Computed values

We ran SevenNet-0 (machine-learned potential) on Ta3NbO10 (Pmm2) and found that its cell volume per atom is 12.8 Å³/atom.
When Pt₃S₂Se₈Zr₂ (P3̄m1) is calculated with optB88-vdW, the average DOS within approximately ±0.4 eV of the Fermi level is 0.186 states/eV per atom.
When a freestanding sheet of GeSb₂SeTe₃ (strained +1.5% along both in-plane axes) is calculated with PET-MAD-S 1.6 (machine-learned potential), the strain energy is 2.582 meV/atom and the mean in-plane 2D stress (positive = tensile) is 1.263 N/m.
We ran PET-MAD-S 1.6 (machine-learned potential) on InGaP2 (R-3m) and found that its cell volume per atom is 18.7 Å³/atom.
When 3C-SiC (F-43m) (at 10 GPa) is calculated with PBE0@PBE, the calculated direct gap E_g,dir is 6.455 eV. Measurements on SiC (3C, F-43m) at ambient pressure find a smallest direct gap of 6.0 eV (298 K).
We ran PBEsol+D3(BJ) on InAl3P2As2 (I212121) (remark: doubtful: it includes the strain energy of another functional's geometry) and found that its formation energy from the elements is -0.36 eV per atom.
When orthorhombic platinum monosilicide (under biaxial strain of -0.75% in the (010) plane) is calculated with r²SCAN, the longest Pt–neighbour distance in the first coordination sphere is 2.925 angstrom and the (010) out-of-plane strain is 0.888 %.
We ran LDA on α-mercury(II) sulfide and found that its conduction-band effective mass is 0.86 m0. Experiment gives HgS (sphalerite, F-43m) an electron mass of 0.045 m_e.